Computed values

compound & symmetry & case & theory & remark & result \\
\hline
Al$_{11}$O$_{15}$N & P1 & S substituting for N & r²SCAN with HSE06 band edges & further charges may be stable & unpaired electrons (charge +1) 0.00; unpaired electrons (charge 0) 1 \\
SrIn2S4 & Fddd & In vacancy, site 32h at 0.09 0 0.95 & r²SCAN+rVV10 with HSE06 band edges & further charges may be stable & unpaired electrons (charge +3) 0.00; unpaired electrons (charge +2) 1; unpaired electrons (charge +1) 0.00; unpaired electrons (charge -1) 0.00; unpaired electrons (charge -2) 1; unpaired electrons (charge -3) 0.00 \\